Compound, Case, Functional, Remark, Result
the reaction H2* → 2 H* on Ir(111) precovered with 7.8 NH per nm², 1.03 nm² cell, optB88-vdW//rev-vdW-DF2, "the same calculation in rev-vdW-DF2 missed its lab check on clean surfaces' barriers; the layer has a lower arrangement that the search missed; the barrier may be too high, as the path starts above the reactants' lowest state; counts from the reactant's rearranged layer; the top may be too high, as its layer is in a higher form than the reactant's; the saddle is mainly another motion than the bond's breaking", transition-state energy relative to the gas-phase reactant 0.55 eV
"Si2Cl6(ad) → 2 SiCl3(ad) on Si-terminated NbSi2(10-12), precovered with 3.9 Si per nm²", slab cell with a surface area of 1.53 nm², harmonic transition-state theory on RPBE//rev-vdW-DF2, "the search may have missed a lower arrangement of the layer; DFT didn't follow the whole path; the reactant is unbound in this method, so this means little", log10(kf/s⁻¹) at 200 °C 5.8; log10(kf/s⁻¹) at 300 °C 6.9; log10(kf/s⁻¹) at 400 °C 7.7